Calculated properties

| Compound | Space group | Case | Functional | Remark | Surface energy [J/m2] |
|---|---|---|---|---|---|
| orthorhombic Zr₃CAs | Cmcm, no. 63 | (110) surface, slab thickness = 10.0 Å | DFT (PBEsol) | - | 2.45 |
| Y8Zn2In | C2/m | (110) surface, 9.6 Å film | DFT (PBEsol) | - | 1.14 |
| AlSb | Cm | (010) surface, 6.4 Å film | PET-MAD-S 1.6 (machine-learned potential) | - | 0.27 |
| TaWN | P4/nmm | (100) surface, 6.1 Å film | HSE06 hybrid DFT | doubtful: it includes the strain energy of another functional's geometry | 3.69 |